Simulation summary

Calculations on the band of the N-C stretch of CH2 bonded to C and N (mixed with the N-C stretch of CH3 bonded to N; skeletal bend at Hf bonded to Ge and three N; one mode per cell) at the reacting site after the step Ge-H* + Hf(NEtMe)4 → Ge-Hf(NEtMe)3* + HNEtMe on H/Ge(100)-(2×1) at 1 ML coverage (one H on each dimerized Ge) (simulation cell of 1.3 nm²) with r²SCAN+rVV10 (remark: the product may have lower forms) yield an average bond length for the stretching mode of 1.454 Å, a k∥ (Cartesian, interatomic, along the bond) of 19.2 eV/Å² and a contrib. of named motion to band of 25 %.

With r²SCAN+rVV10, we obtain for the band of the Si-O stretch of OH bonded to Si (mixed with the motion of the slab's own bonds; 3 modes per cell) at the reacting site before the step O-H* + Si(nPr)(OMe)3 → O-Si(nPr)(OMe)2* + MeOH on amorphous SiO2 with 4.1 OH per nm² (1.5 nm² cell) (remark: one small patch, and a learned potential made the glass) an average bond length for the stretching mode of 1.627 Å and a k∥ (Cartesian, interatomic, along the bond) of 26.8 eV/Å².

Calculations on the band of the C-H stretch of CH bonded to two C and Hf (5 modes per cell) at the reacting site after the step Si-H* + HfCp(NMe2)3 → Si-Hf(C5H5)(NMe2)2* + HNMe2 on H/Si(100)-(2×1) at 1 ML coverage (one H on each dimerized Si) (simulation cell of 1.2 nm²) with PBEsol (remark: the product may have lower forms) yield an average bond length for the stretching mode of 1.091 Å.

With PBEsol, we obtain for the band of the antisymmetric Hf-O stretch of O bonded to three Hf (mixed with the skeletal bend at Hf bonded to Br and six O; one mode per cell) at the reacting site after the step O-H* + HfBr4 → O-HfBr3* + HBr on hydroxylated monoclinic HfO2(-111), with 2.3 terminal OH and 2.3 bridging OH per nm² (1.3 nm² cell) (remark: the product may have lower forms) an average bond length for the stretching mode of 2.014 Å.